Simulation summary

## MnMgP [#129]
r²SCAN + SOC results
orbital contribution to the Mn magnetic moment with spins oriented along [0 −0.22 1]: 0.018 Bohr magnetons
μ_orb of Mn (spins ∥ a): 0.014 Bohr magnetons

## Mn2Pd9Zn [P4/mmm]
r²SCAN + SOC results
orbital moment μL of Mn for spins parallel to the c axis: 0.013 Bohr magnetons
μ_orb of Mn (spins ∥ a): 0.014 Bohr magnetons

## PtRhFeTa [#47]
r²SCAN + SOC results
μ_orb of Fe (spins ∥ a): 0.057 Bohr magnetons
μ_orb of Rh (spins ∥ a): -0.003 Bohr magnetons
μ_orb of Pt (spins ∥ a): 0.012 Bohr magnetons

## SnMn2K3Br9 [#164]
r²SCAN + SOC results
orbital moment μL of Mn for spins parallel to the c axis: 0.015 Bohr magnetons
μ_orb of Mn (spins ∥ a): 0.014 Bohr magnetons